First-principles data

## fluorinated monoclinic HfO₂(1̄11) surface (18.3 F/nm²), C atom (bonded to 2 O and C) of intact adsorbed acetic acid, 0.76 nm⁻² coverage
r2SCAN on r2SCAN+rVV10 geometries results
remark: the surface is metastable, as it has a lower form; a bond of the surface opens
Bader atomic charge q(C) in the electronic ground state: 1.59 e

## amorphous InGaZnO4 with 6.9 OH per nm², surface Zn atom (bonded to 3 O, and to O of the adsorbate; 3.4 Å below the adsorbate-free surface's top heavy atom) beside the adsorbed product of the step O-Zr(NEtMe)3* + H2O → O-Zr(NEtMe)2(OH)* + HNEtMe (earlier: Zr(NEtMe)4 binds at O-H and loses NEtMe as HNEtMe), coverage 0.86 per nm²
HSE06 ΔSCF on r2SCAN+rVV10 geometries results
remark: its lab check passed, but had no case like this; one small patch, and a learned potential made the glass; the surface is metastable, as it has a lower form; its calibration, in a metal, may not carry over; the product may have lower forms
zinc 2p3/2 ionisation energy referred to the adsorbate-free surface's vacuum level after calibration against a single measured line: 1026.01 eV

## Ta (Im3̄m), Pd at a substitutional site (Pd_Ta)
r2SCAN + defect scattering theory results
specific residual resistivity (dilute limit): 3.04 μΩ cm per at.%

## amorphous SiO₂ film surface with an areal OH density of 4.1/nm², reaction O-H* + RuO4 → O-RuO3(OH)* at a full inhibitor layer of CF3COOH (bound by CF3COOH + OH* → C2O2F3* + H2O; 3.4 per nm²), less one molecule per cell,, surface cell area 1.45 nm²
optB88-vdW//r2SCAN+rVV10 results
remark: not checked against measurements; one patch of a glass that a learned potential made; the slab has a lower form
energy of the transition state with respect to the separated reactants: 0.72 eV
reaction barrier from the adsorbed state: 1.24 eV
inhibitor-induced shift in transition-state energy (inhibited minus uninhibited surface, each at its best site): 0.18 eV
reaction energy before product desorption, relative to the separated reactants: 0.57 eV